First-principles data

Hf4MgGaN2 in #187 by PET-OMat-S (machine-learned potential) -> Hill-averaged shear modulus GH 71.05 GPa, Young's modulus (Voigt–Reuss–Hill average) 179.0 GPa, elastic constant C11 241.1 GPa, elastic constant C12 71.25 GPa, elastic constant C13 72.70 GPa, elastic constant C33 204.5 GPa
Nb3SbC in #63 by PET-OMat-S (machine-learned potential) -> Hill-averaged shear modulus GH 64.95 GPa, Young's modulus (Voigt–Reuss–Hill average) 171.7 GPa, VRH Poisson's ratio 0.321, vL (polycrystal) 5.482 km/s, speed of sound (shear waves, polycrystal) 2.813 km/s, Debye temperature ΘD from the average sound velocity 367.0 K
Ba2Ag2Bi2Se3S3 in Pm by MACE-MPA-0 (machine-learned potential) -> Hill-averaged shear modulus GH 14.20 GPa, Young's modulus (Voigt–Reuss–Hill average) 37.50 GPa, VRH Poisson's ratio 0.321, vL (polycrystal) 2.998 km/s, speed of sound (shear waves, polycrystal) 1.540 km/s, Debye temperature ΘD from the average sound velocity 167.7 K
Mg4Pt3Cd in #123 by PET-OMat-S (machine-learned potential) -> Hill-averaged shear modulus GH 36.88 GPa, Young's modulus (Voigt–Reuss–Hill average) 98.14 GPa, elastic constant C11 149.3 GPa, elastic constant C12 59.54 GPa, elastic constant C13 86.99 GPa, elastic constant C33 105.8 GPa